DFT results

| compound | space group | method | ΔEf [eV/atom] |
|---|---|---|---|
| W2MoO6 | P-31m, no. 162 | RPA@r²SCAN | -1.8 |